First-principles data

HSE06 on r2SCAN geometries run on amorphous In-Ga-Zn-O (In:Ga:Zn = 2:1:3), In atom (with a share of the trapped electrons; neighbours O at 2.07 and 2.07 Å; nearest metal Zn at 2.67 Å; 3.11 Å from the defect) at interstitial H (charge -1; as a hydroxyl; nearest metals Ga at 2.3 Å, In at 2.7 Å, Zn at 2.7 Å, In at 2.9 Å and In at 3.0 Å) (remark: such values missed their lab check, which had only other elements; a learned potential made the glass; the structure isn't a minimum in HSE06; it may ionize in a larger cell; metals trap two of the electrons, and in HSE06 such forms are almost never as stable as charge +1) finished: indium-115 quadrupolar coupling C_Q = 564 MHz, quadrupolar asymmetry = 0.57
r2SCAN meta-GGA run on amorphous In-Ga-Zn-O (In:Ga:Zn = 1:4:1), In atom (bonded to 6 O; 3.95 Å from the defect) at an O vacancy (charge 0; the missing O was bonded to 1 In and 2 Ga; nearest metals Ga at 1.3 Å, In at 1.9 Å, Ga at 2.0 Å, Zn at 3.3 Å and Ga at 3.4 Å) (remark: such values missed their lab check, which had only other elements; a learned potential made the glass) finished: indium-115 quadrupolar coupling C_Q = -166 MHz, quadrupolar asymmetry = 0.63
LAK on r2SCAN geometries run on amorphous In-Ga-Zn-O (In:Ga:Zn = 5:1:6), In atom (bonded to 6 O at 2.07 to 2.35 Å), sample 5, generated by quenching, no defect introduced (remark: such values missed their lab check, which had only other elements; a learned potential made the glass) finished: indium-115 quadrupolar coupling C_Q = -208 MHz
LAK on r2SCAN geometries run on amorphous In-Ga-Zn oxide (In:Ga:Zn = 10:1:1), In atom (bonded to 4 O; to 5 O without the defect; 2.46 Å from the defect) at an O vacancy (charge 0; the missing O was bonded to 2 In, 1 Ga and 1 Zn; nearest metals In at 1.4 Å, Ga at 1.7 Å, In at 2.5 Å, Zn at 2.6 Å and In at 3.5 Å) (remark: such values missed their lab check, which had only other elements; a learned potential made the glass) finished: indium-115 quadrupolar coupling C_Q = -195 MHz
LAK on r2SCAN geometries run on amorphous In-Ga-Zn-O (In:Ga:Zn = 3:2:1), In atom (bonded to 6 O; 3.02 Å from the defect) at interstitial H (charge -1; as a hydroxyl; nearest metals Ga at 2.3 Å, In at 2.5 Å, Ga at 2.5 Å, In at 2.6 Å and In at 2.9 Å) (remark: such values missed their lab check, which had only other elements; a learned potential made the glass; metals trap two of the electrons, and in HSE06 such forms are almost never as stable as charge +1; includes a lasting rearrangement of the glass; the sign means little, as η is near 1) finished: indium-115 quadrupolar coupling C_Q = 109 MHz
r2SCAN meta-GGA run on amorphous In-Zn oxide (In:Zn = 5:1), In atom (bonded to 5 O; 3.16 Å from the defect) at interstitial H (charge -1; as H on metal; nearest metals In at 1.8 Å, In at 2.1 Å, In at 2.8 Å, In at 3.1 Å and In at 3.2 Å) (remark: such values missed their lab check, which had only other elements; a learned potential made the glass; usually not the lowest form at this charge; the sign means little, as η is near 1) finished: indium-115 quadrupolar coupling C_Q = 151 MHz, quadrupolar asymmetry = 0.91
r2SCAN with semicore states run on amorphous In-Ga-O with In:Ga = 2:1, In atom (bonded to 5 O at 2.03 to 2.31 Å), sample 6, generated by quenching, no defect introduced (remark: such values missed their lab check, which had only other elements; a learned potential made the glass) finished: indium-115 quadrupolar coupling C_Q = -326 MHz
HSE06 on r2SCAN geometries run on amorphous In-Ga-Zn-O (In:Ga:Zn = 3:1:1), In atom (bonded to 5 O; to 6 O without the defect; 3.31 Å from the defect) at an O vacancy holding two H (charge +2; as one H on metal and a hydroxyl; the missing O was bonded to 4 In; nearest metals In at 2.1 Å, In at 2.5 Å, In at 2.6 Å, In at 3.1 Å and In at 3.7 Å) (remark: such values missed their lab check, which had only other elements; a learned potential made the glass) finished: indium-115 quadrupolar coupling C_Q = 222 MHz
r2SCAN with semicore states run on amorphous In-Ga-Zn-O (In:Ga:Zn = 2:3:1), In atom (bonded to 5 O at 2.05 to 2.41 Å), sample 4, generated by quenching, no defect introduced (remark: such values missed their lab check, which had only other elements; a learned potential made the glass; the sign means little, as η is near 1) finished: indium-115 quadrupolar coupling C_Q = 276 MHz
r2SCAN meta-GGA run on amorphous In-Zn-O with In:Zn = 1:2, In atom (bonded to 6 O; 3.78 Å from the defect) at interstitial H (charge -1; as H on metal; nearest metals Zn at 1.9 Å, In at 1.9 Å, Zn at 1.9 Å, Zn at 3.2 Å and Zn at 3.2 Å) (remark: such values missed their lab check, which had only other elements; a learned potential made the glass; usually not the lowest form at this charge; includes a lasting rearrangement of the glass) finished: indium-115 quadrupolar coupling C_Q = -159 MHz, quadrupolar asymmetry = 0.22
r2SCAN meta-GGA run on amorphous In-Zn oxide (In:Zn = 2:1), In atom (bonded to 6 O; 3.31 Å from the defect) at an O vacancy (charge 0; the missing O was bonded to 1 In and 3 Zn; nearest metals Zn at 1.9 Å, In at 2.2 Å, Zn at 2.3 Å, Zn at 2.3 Å and In at 3.3 Å) (remark: such values missed their lab check, which had only other elements; a learned potential made the glass; includes a lasting rearrangement of the glass) finished: indium-115 quadrupolar coupling C_Q = 176 MHz, quadrupolar asymmetry = 0.45
r2SCAN with semicore states run on amorphous In-Ga-O with In:Ga = 3:1, In atom (bonded to 5 O at 2.11 to 2.19 Å), sample 6, generated by quenching, no defect introduced (remark: such values missed their lab check, which had only other elements; a learned potential made the glass) finished: indium-115 quadrupolar coupling C_Q = 282 MHz
HSE06 on r2SCAN geometries run on amorphous In-Ga-Zn oxide (In:Ga:Zn = 2:1:2), In atom (bonded to 4 O and 1 H; to 6 O without the defect; 1.92 Å from the defect) at an O vacancy holding one H (charge -1; as H on metal; the missing O was bonded to 3 In and 1 Ga; nearest metals Ga at 1.8 Å, In at 2.2 Å, In at 2.4 Å, In at 2.5 Å and Ga at 3.4 Å) (remark: such values missed their lab check, which had only other elements; a learned potential made the glass; it may ionize in a larger cell; metals trap two of the electrons, and in HSE06 such forms are almost never as stable as charge +1) finished: indium-115 quadrupolar coupling C_Q = 245 MHz
HSE06 on r2SCAN geometries run on amorphous In-Ga-Zn-O (In:Ga:Zn = 5:1:3), In atom (bonded to 5 O; to 6 O without the defect; 2.47 Å from the defect) at an O vacancy (charge +2; the missing O was bonded to 3 In and 1 Zn; nearest metals Zn at 2.1 Å, In at 2.5 Å, In at 2.6 Å, In at 2.8 Å and Zn at 3.1 Å) (remark: such values missed their lab check, which had only other elements; a learned potential made the glass; includes a lasting rearrangement of the glass) finished: indium-115 quadrupolar coupling C_Q = -233 MHz
r2SCAN with semicore states run on amorphous In-Ga-O with In:Ga = 1:1, In atom (bonded to 6 O at 2.09 to 2.51 Å), sample 8, generated by quenching, no defect introduced (remark: such values missed their lab check, which had only other elements; a learned potential made the glass; the sign means little, as η is near 1) finished: indium-115 quadrupolar coupling C_Q = -205 MHz
LAK on r2SCAN geometries run on amorphous In-Ga-Zn oxide (In:Ga:Zn = 4:1:1), In atom (bonded to 5 O; 3.71 Å from the defect) at interstitial H (charge -1; as H on metal; nearest metals Zn at 1.6 Å, In at 1.9 Å, Ga at 2.8 Å, In at 2.9 Å and Ga at 3.0 Å) (remark: such values missed their lab check, which had only other elements; a learned potential made the glass; usually not the lowest form at this charge; includes a lasting rearrangement of the glass) finished: indium-115 quadrupolar coupling C_Q = -259 MHz
r2SCAN meta-GGA run on amorphous In-Ga-Zn-O (In:Ga:Zn = 1:3:2), In atom (bonded to 5 O; 2.68 Å from the defect) at an O vacancy (charge +2; the missing O was bonded to 1 In, 1 Ga and 2 Zn; nearest metals Ga at 2.0 Å, Zn at 2.1 Å, Zn at 2.5 Å, In at 2.7 Å and Ga at 3.5 Å) (remark: such values missed their lab check, which had only other elements; a learned potential made the glass; includes a lasting rearrangement of the glass) finished: indium-115 quadrupolar coupling C_Q = -343 MHz, quadrupolar asymmetry = 0.89
HSE06 on r2SCAN geometries run on amorphous In2O3 (a-In2O3), In atom (bonded to 5 O; 2.64 Å from the defect) at interstitial H (charge -1; as a hydroxyl; nearest metals In at 2.6 Å, In at 2.7 Å, In at 2.9 Å, In at 3.2 Å and In at 3.2 Å) (remark: such values missed their lab check, which had only other elements; a learned potential made the glass; metals trap two of the electrons, and in HSE06 such forms are almost never as stable as charge +1; includes a lasting rearrangement of the glass) finished: indium-115 quadrupolar coupling C_Q = 381 MHz
LAK on r2SCAN geometries run on low-density a-InGaZnO4 model with ρ = 4.75 g·cm⁻³, In atom (bonded to 5 O; 3.82 Å from the defect) at an O vacancy holding two H (charge 0; as two H on metals; the missing O was bonded to 1 In and 3 Zn; nearest metals Zn at 1.8 Å, In at 1.9 Å, Zn at 2.0 Å, Zn at 3.2 Å and Zn at 3.2 Å) (remark: such values missed their lab check, which had only other elements; a learned potential made the glass; includes a lasting rearrangement of the glass; the sign means little, as η is near 1) finished: indium-115 quadrupolar coupling C_Q = 68 MHz
r2SCAN with semicore states run on amorphous In-Ga-O with In:Ga = 1:2, In atom (bonded to 5 O at 2.05 to 2.19 Å), sample 3, generated by quenching, no defect introduced (remark: such values missed their lab check, which had only other elements; a learned potential made the glass) finished: indium-115 quadrupolar coupling C_Q = 187 MHz
LAK on r2SCAN geometries run on amorphous In-Ga-Zn-O (In:Ga:Zn = 4:2:3), In atom (bonded to 5 O; 2.51 Å from the defect) at an O vacancy holding two H (charge 0; as two H on metals; the missing O was bonded to 1 In, 1 Ga and 2 Zn; nearest metals Ga at 1.6 Å, Zn at 1.9 Å, In at 2.5 Å, Zn at 2.7 Å and Zn at 3.4 Å) (remark: such values missed their lab check, which had only other elements; a learned potential made the glass) finished: indium-115 quadrupolar coupling C_Q = -159 MHz